formula & space group & method & result & experiment \\
\hline
cubic K1 O3 W1 & Pm$\bar{3}$m & r2SCAN+rVV10 & mass density 7.50 g/cm³; E$_{hull}$ (compound itself excluded from the hull) -23 meV/atom; cohesive energy (E$_{coh}$) 5.96 eV/atom; N(E$_F$) 0.19 per eV per atom & - \\
triclinic As1 Cs7 Fe8 Ge15 O48 & P1 & r2SCAN+U & mass density 3.83 g/cm³ & - \\
Re5Ge3 & I4/mcm & r2SCAN & mass density 16.30 g/cm³; cohesive energy (E$_{coh}$) 5.79 eV/atom; N(E$_F$) 0.687 per eV per atom & - \\
CaY2Sb2Te & I4/mmm & r2SCAN+rVV10 & mass density 5.39 g/cm³; E$_{hull}$ (compound itself excluded from the hull) 36 meV/atom; cohesive energy (E$_{coh}$) 4.71 eV/atom; N(E$_F$) 0.06 per eV per atom & - \\
Li2Ca2SiTe & Pmc21 & r2SCAN & mass density 2.98 g/cm³; E$_{hull}$ (compound itself excluded from the hull) 14 meV/atom; cohesive energy (E$_{coh}$) 3.26 eV/atom & - \\
CaFe2O4 & Cmcm & r2SCAN+U & mass density 4.78 g/cm³; E$_{hull}$ (compound itself excluded from the hull) 21 meV/atom & CaFe2O4 (Pnma): density = 4.68 g/cm³ \\
monoclinic S24 Sc4 Zr9 & C2/m & r2SCAN & mass density 3.35 g/cm³; E$_{hull}$ (compound itself excluded from the hull) 23 meV/atom; cohesive energy (E$_{coh}$) 5.61 eV/atom & - \\
monoclinic Hf1 O4 Ti1 & C2/m & r2SCAN & mass density 6.34 g/cm³; E$_{hull}$ (compound itself excluded from the hull) 33 meV/atom; cohesive energy (E$_{coh}$) 7.27 eV/atom & Hf1 O4 Ti1 (Pbcn): density = 7.21 g/cm³ \\